formula, symmetry, functional, result
Cu3 Y5, "P-1, No. 2", r²SCAN, magnetic moment 0.06 μ_B/atom
La2Pt5Ge, Cm, r²SCAN, ε2^inter(0.5 eV) 61; ε2^inter(0.75 eV) 48; ε2^inter(1 eV) 27; ε2^inter(1.25 eV) 25; ε2^inter(1.5 eV) 23; ε2^inter(2 eV) 18
Zn3 Zr5, "I4/mcm, No. 140", r²SCAN, distance between nearest zinc atoms 2.62 Å; distance between nearest zirconium atoms 2.62 Å; Zr–Zn nearest-neighbor distance 2.86 Å
Br5 Nd1 Sm1, "P21/m, No. 11", r2SCAN+rVV10, DOS effective mass md* of the conduction band 1.8 m0; effective density of states in the conduction band at 300 K 6.3e+19 per cm³; E(next same-spin CB) − E(lowest CB) 0.01 eV; effective hole mass 7.8 m0; mh* (DOS) 8.5 m0; valence-band effective DOS at 300 K 6.2e+20 per cm³